Simulation summary

Formula & Space group & Case & Functional & Remark & Calculated band gap [eV] & measured \\
\hline
tetragonal Al$_{4}$PAsSb$_{2}$ & I-4 & - & PBE0 & - & 2.5 & - \\
molybdenum disulphide & - & ultrathin sheet, +2.4% biaxial strain in its plane & DFT (LDA) & - & 1.3 & - \\
trigonal PtTa$_{4}$C$_{4}$Sn & P3m1 & - & r2SCAN+rVV10 & - & 0.0 & - \\
zinc-blende HfC & F-43m & - & PBE0@PBE & doubtful: the step to a band edge, which was taken from another method's bands, may not hold here & 1.5 & - \\
tetragonal CuSnO$_{2}$ & P4mm & +3% uniaxial strain along [001] & DFT (LDA) & - & 0.0 & - \\
Mn6InSb & P-6m2 & spins alternating (0001) planes & PW91 & - & 0.0 & - \\
SrMnCO2 & Pmmm & - & HSEsol & - & 0.0 & - \\
orthorhombic RuCo$_{2}$TiSi$_{8}$ & Pmmm & on the lattice of RuCo2NiSi8 & DFT (PBEsol) & - & 0.0 & - \\
orthorhombic TiWO$_{5}$ & Pmn2$_{1}$ & -1% biaxial strain in the (001) plane & HSEsol & - & 2.2 & - \\
PbHg2S2Se & P3m1 & - & hybrid DFT (HSE06) & - & 0.7 & - \\
monoclinic W$_{2}$Mo$_{2}$SeTe$_{7}$ & Pm & - & DFT (LDA) & - & 0.7 & - \\
h-boron nitride & P6$_{3}$/mmc & +3% biaxial strain in the (0001) plane & HSE06@PBE & - & 4.6 & unstrained BN (hexagonal, P63/mmc): band gap 6.4 eV (approximate) \\
orthorhombic sodium metasilicate & Cmc2$_{1}$ & - & HSE06@PBE & - & 5.7 & - \\
trigonal In$_{3}$NPAs & P3m1 & +4.5% biaxial strain in the (0001) plane & revPBE & - & 0.0 & - \\
monoclinic Mg$_{3}$Zn$_{3}$Al$_{4}$N$_{8}$ & C2 & - & DFT (LDA) & - & 1.9 & - \\
LiLaW2Se8 & I-4 & - & DFT (PBE) & - & 0.4 & - \\
trigonal PbZnNCl & P3m1 & -1.5% biaxial strain in the (0001) plane & TASK & - & 2.9 & - \\
rhombohedral BiSbS$_{3}$ & R3m & - & HSE06@PBE & - & 0.8 & - \\
cubic BST50 & Fm-3m & - & GW (G₀W₀@PBE) & - & 3.3 & Ba0.5Sr0.5TiO3 (alloy, Pm-3m): optical gap 3.05 eV (film, spin-coated at 5500 rpm on Si, annealed at 850 C, Tauc plot from reflectance) \\
anatase-type zirconium dioxide & - & - & PBE0 & - & 6.3 & ZrO2 (phase not stated): band gap 5.8 eV (gate oxide) \\
VWO5 & I4mm & on the lattice of ZrWO5 & DFT (r2SCAN) & - & 0.0 & - \\
β-lithium aluminide & - & +2% biaxial strain in the (111) plane & DFT (r2SCAN) & - & 0.0 & unstrained LiAl (NaTl type, Fd-3m): band gap 0 eV (metallic, no gap) \\
tetragonal Si$_{2}$CGe & P-4m2 & +2% biaxial strain in the (001) plane & WC & - & 0.0 & - \\
tetragonal Sr$_{2}$PbTiO$_{6}$ & P4/mmm & - & DFT (PBEsol) & - & 1.2 & - \\